First-principles data

1. LaY2BiTa2O12 (C2/c): DFT (r2SCAN) optical dielectric constant calculated with r2SCAN 4.57
2. tetragonal Zn8TeSe2S5 (I-4, tetragonal): DFT (r2SCAN) optical dielectric constant calculated with r2SCAN 6.01
3. rhombohedral calcium hafnate (R-3, rhombohedral): DFT (r2SCAN) optical dielectric constant calculated with r2SCAN 3.69
4. CdIn3GeN5 (C2221): DFT (r2SCAN) optical dielectric constant calculated with r2SCAN 8.55
5. normal spinel magnesium orthostannate (Fd-3m, cubic): DFT (r2SCAN) optical dielectric constant calculated with r2SCAN 3.51
6. rhombohedral tellurium trioxide (R-3c, rhombohedral): DFT (r2SCAN) optical dielectric constant calculated with r2SCAN 4.53
7. tetragonal PbHf2O6 (P42/mnm, tetragonal): DFT (r2SCAN) optical dielectric constant calculated with r2SCAN 4.93
8. orthorhombic LiB13C2 (Imma, orthorhombic): DFT (r2SCAN) optical dielectric constant calculated with r2SCAN 6.70